DFT results

1. ferroelectric orthorhombic hafnia, N_{O}-Sc_{Hf} associate, charge +3, spin 1/2, on the O site with 3 Hf at a mean 2.10 Å, about C1 symmetry, nucleus: Sc with 6 O at 1.96 to 2.27 Å and 1 N at 2.29 Å, part of the defect, 2.29 Å from the atom with the most spin: hybrid DFT (HSE06) (remark: transition-metal guests' couplings missed their lab check; the electron may be partly the host's own) ⁴⁵Sc HFC principal component A_ii (smallest by absolute value) -12.4 MHz, eigenvalue of the hyperfine matrix A(⁴⁵Sc) with the middle absolute value -21.9 MHz, largest-magnitude principal ⁴⁵Sc HFCC -24.3 MHz, core-polarisation contribution to A_iso(⁴⁵Sc) -1.25 MHz
2. monoclinic zirconium dioxide, Ge_{Zr}-Sc_{Zr} associate, charge 0, spin 1/2, about C1 symmetry, nucleus: Sc with 6 O at 2.05 to 2.28 Å, part of the defect, 2.85 Å from the atom with the most spin: hybrid DFT (HSE06) (remark: transition-metal guests' couplings missed their lab check; a lower, rearranged state exists) ⁴⁵Sc HFC principal component A_ii (smallest by absolute value) -0.56 MHz, eigenvalue of the hyperfine matrix A(⁴⁵Sc) with the middle absolute value -0.71 MHz, largest-magnitude principal ⁴⁵Sc HFCC 3.50 MHz, core-polarisation contribution to A_iso(⁴⁵Sc) -0.08 MHz